Calculated properties

* bare monoclinic HfO2(001), ordered monolayer of the phosphonic acid C10H6F17O3P (R-PO(OH)2 → RPO3H* + H*, R = 1H,1H,2H,2H-perfluorodecyl, H* on a surface anion), 1.9 molecules per nm², 1 per cell: BEEF-vdW on rev-vdW-DF2 geometries (remark: not checked against measurements; protons moved, so the layer isn't quite the equation's product; includes a rearrangement of the surface; the reference surface relaxed to a lower form) reaction energy per molecule (from the uncoated surface and the gas, negative if favourable) -4.12 eV
* bare Cu(100), ordered monolayer of the phosphonic acid C6H7O3P (R-PO(OH)2 → RPO3H* + ½ H2, R = phenyl), 3.94 molecules per nm², 2 per cell: BEEF-vdW on rev-vdW-DF2 geometries (remark: not checked against measurements) reaction energy per molecule (from the uncoated surface and the gas, negative if favourable) -1.54 eV, work function of the uncoated surface 4.75 eV
* bare Pt(111) surface, ordered monolayer of the thiol C11H24S (R-SH → RS* + ½ H2, R = undecyl), 4.28 × 10¹⁴ molecules/cm², 2 per cell: rev-vdW-DF2 (remark: not checked against measurements) reaction energy per molecule (from the uncoated surface and the gas, negative if favourable) -2.41 eV, reaction energy per area (from the uncoated surface and the gas, negative if favourable) -10.3 eV/nm², work function of the uncoated surface 5.99 eV
* pristine (0001) face of the α polymorph of Al2O3, ordered monolayer of the alcohol C10H5F17O (R-OH → RO* + H*, R = 1H,1H,2H,2H-perfluorodecyl, H* on a surface anion), 2.56 × 10¹⁴ molecules/cm², 1 per cell: optB88-vdW on rev-vdW-DF2 geometries (remark: not checked against measurements) reaction energy per molecule (from the uncoated surface and the gas, negative if favourable) -3.15 eV
* bare W(110) surface, ordered monolayer of the amine C18H39N (R-NH2 → RNH2*, R = octadecyl), 4.04 × 10¹⁴ molecules/cm², 2 per cell: rev-vdW-DF2 (remark: not checked against measurements) reaction energy per molecule (from the uncoated surface and the gas, negative if favourable) -2.61 eV, reaction energy per area (from the uncoated surface and the gas, negative if favourable) -10.5 eV/nm², work function of the uncoated surface 5.07 eV
* bare monoclinic WO3(001), ordered monolayer of the amine C4H11N (R-NH2 → RNH2*, R = butyl), 3.69 molecules per nm², 2 per cell: optB88-vdW on rev-vdW-DF2 geometries (remark: not checked against measurements) reaction energy per molecule (from the uncoated surface and the gas, negative if favourable) -2.01 eV
* adsorbate-free anatase TiO2(101), ordered monolayer of the carboxylic acid C13H26O2 (R-COOH → RCOO* + H*, R = dodecyl, H* on a surface anion), 3.45 × 10¹⁴ molecules/cm², 2 per cell: r²SCAN+rVV10 on rev-vdW-DF2 geometries (remark: not checked against measurements) reaction energy per molecule (from the uncoated surface and the gas, negative if favourable) -2.34 eV
* bare Ru(0001) surface, ordered monolayer of the amine C12H27N (R-NH2 → RNH2*, R = dodecyl), 5.29 × 10¹⁴ molecules/cm², 1 per cell: r²SCAN+rVV10 on rev-vdW-DF2 geometries (remark: not checked against measurements) reaction energy per molecule (from the uncoated surface and the gas, negative if favourable) -1.98 eV, work function of the uncoated surface 5.16 eV
* bare TiN(100), ordered monolayer of the phosphonic acid C4H11O3P (R-PO(OH)2 → RPO3H* + ½ H2, R = butyl), 3.2 molecules per nm², 2 per cell: rev-vdW-DF2 (remark: not checked against measurements) reaction energy per molecule (from the uncoated surface and the gas, negative if favourable) -3.31 eV, reaction energy per area (from the uncoated surface and the gas, negative if favourable) -10.6 eV/nm², work function of the uncoated surface 3.19 eV
* bare Au(111) surface, ordered monolayer of the phosphonic acid C6H7O3P (R-PO(OH)2 → RPO3H* + ½ H2, R = phenyl), 4.58 × 10¹⁴ molecules/cm², 2 per cell: r²SCAN+rVV10 on rev-vdW-DF2 geometries (remark: not checked against measurements; without the herringbone reconstruction) reaction energy per molecule (from the uncoated surface and the gas, negative if favourable) -1.06 eV, work function of the uncoated surface 5.29 eV
* bare Mo(110) surface, ordered monolayer of the carboxylic acid C12H24O2 (R-COOH → RCOO* + ½ H2, R = undecyl), 3.58 × 10¹⁴ molecules/cm², 1 per cell: r²SCAN+rVV10 on rev-vdW-DF2 geometries (remark: not checked against measurements; a carboxylate has bent over, and binds through its carbon too) reaction energy per molecule (from the uncoated surface and the gas, negative if favourable) -3.40 eV
* bare Cu2O(111), ordered monolayer of the carboxylic acid C7H5F9O2 (R-COOH → RCOO* + H*, R = 1H,1H,2H,2H-perfluorohexyl, H* on a surface anion), 1.61 molecules per nm², 1 per cell: optB88-vdW on rev-vdW-DF2 geometries (remark: not checked against measurements; a non-stoichiometric surface may be more stable; includes a rearrangement of the surface) reaction energy per molecule (from the uncoated surface and the gas, negative if favourable) -2.45 eV
* Ge(100)-(2×1):H with one H per dimer Ge, ordered monolayer of the alkyne C8H6 (Ge-H* + R-C≡CH → Ge-CH=CHR*, R = phenyl), 3.13 × 10¹⁴ molecules/cm², 2 per cell: r²SCAN+rVV10 on rev-vdW-DF2 geometries (remark: not checked against measurements) reaction energy per molecule (from the uncoated surface and the gas, negative if favourable) -2.40 eV
* bare Co(0001) surface, ordered monolayer of the amine C8H19N (R-NH2 → RNH2*, R = octyl), 3.81 × 10¹⁴ molecules/cm², 1 per cell: r²SCAN+rVV10 on rev-vdW-DF2 geometries (remark: not checked against measurements) reaction energy per molecule (from the uncoated surface and the gas, negative if favourable) -1.51 eV, work function of the uncoated surface 5.11 eV